Calculated properties

With DD-RSH-CAM, we obtain for Pb$_\text{Mg}$ in normal spinel magnesium aluminium oxide a zero-phonon line (ZPL) for hole capture at q = 0 of 4.72 eV, a relaxation energy for hole capture in charge state 0 of 1.15 eV, an average phonon energy for hole capture in charge state 0 of 87 meV, a S (Huang–Rhys, lower bound) for h⁺ capture at q = 0 of 13.3, a classical nonradiative hole-trapping barrier (defect charge 0 before capture) of 2.76 eV and an emission peak energy for radiative hole capture in charge state 0 of 3.57 eV.
With r2SCAN+rVV10 with HSE06 band edges, we obtain for I$_\text{Se}$ in 2H-molybdenum(IV) selenide (remark: not converged with the cell's size; this method missed its lab check on levels) a zero-phonon line (ZPL) for hole capture at q = 0 of 1.06 eV, a relaxation energy for hole capture in charge state 0 of 0.05 eV and a spectral width of the emission at T = 300 K (h⁺ capture, initial q = 0) of 0.12 eV.
Calculations on Sr$_\text{Sc}$ in ScAl$_{7}$N$_{8}$ (scandium aluminum nitride) [Cm, No. 8] (ordered phase of the alloy) with r2SCAN with HSE06 band edges + a polaron self-interaction correction (remark: this method missed its lab check on levels) yield an E$_{ZPL}$ (electron capture, initial charge 0) of 3.37 eV, a structural relaxation energy after a defect of charge 0 captures an electron of 0.74 eV, a mean phonon energy E$_{ph}$ for capture of an electron by the 0 charge state of 70 meV, a Huang–Rhys factor S (lower bound, electron capture, q = 0) of 10.5, a classical CC-diagram barrier to nonradiative electron trapping by a defect of charge 0 of 2.35 eV and a free-to-bound emission linewidth at 300 K (electron capture in charge state 0) of 0.57 eV.
Calculations on Ag on Zr's site in Pb2ZrTiO6 [R3m] with r2SCAN with HSE06 band edges yield an E$_{ZPL}$ (electron capture, initial charge -2) of 2.64 eV, a structural relaxation energy after a defect of charge -2 captures an electron of 0.96 eV, a mean phonon energy E$_{ph}$ for capture of an electron by the -2 charge state of 60 meV, a classical CC-diagram barrier to nonradiative electron trapping by a defect of charge -2 of 0.73 eV and a free-to-bound emission linewidth at 300 K (electron capture in charge state -2) of 0.62 eV.